Compound; Symmetry; Functional; Result
Sc2NiP2; P63/mmc; DFT (r2SCAN); theoretical band gap 0.00 eV
Y₂Fe₃Ru; P6₃/mmc; DFT (r2SCAN); "wavelength (dip in reflectance) 420 nm; reflectance (dip in reflectance) 51 %"
RbCdI3·H2O; Cc; r²SCAN+rVV10; "mean Bader charge (Rb) 0.86 e; mean Bader charge (Cd) 0.80 e; mean Bader charge (O) -1.22 e; mean Bader charge (H) 0.59 e; mean Bader charge (I) -0.54 e"
TlPbNpBr₆; Cc; r²SCAN+rVV10; hole mass (along a) 25 m_e
RuTaO₄; I4₁md; DFT (r2SCAN); "resistivity times mean free path along worst axis 467 ×10⁻¹⁶ Ω m²; spin polarisation of current -100 %"
Sr3BiAlO6; P21/c; DFT (r2SCAN); "electron mass (at 3° from a) 0.41 m_e; electron mass (at 3° from the normal to the ab plane) 3.2 m_e"
NiPdPtSn; P4/nmm; DFT (r2SCAN); "interband ε2 (3 eV) 10; interband ε2 (5 eV) 7.2"
LaRu₂RhB₂; Cmmm; DFT (r2SCAN); states at the Fermi level 0.47 per eV per atom
RbLiInI₃; P2₁/m; r²SCAN+rVV10; "nearest neighbours (Li–I) 2.70 Å; nearest neighbours (In–I) 3.19 Å; nearest neighbours (Rb–I) 3.61 Å"
double perovskite strontium iron tungstate; -; r²SCAN+U shifted to the HSE06 gap; "refractive index at 589 nm (nearly perpendicular to the ab plane) 2.30; refractive index at 589 nm (at 8° from a) 2.45; refractive index at 589 nm (along b) 2.53"
MnOF; C2/m; r²SCAN+U; distance to the next valence band of its spin 0.08 eV
TaNbIr2Ge2; Pm; DFT (r2SCAN); "gap slope with pressure -3.0 meV/GPa; theoretical gap slope with log volume 0.63 eV; theoretical least direct gap slope with log volume 0.62 eV; hydrostatic bulk modulus 211 GPa"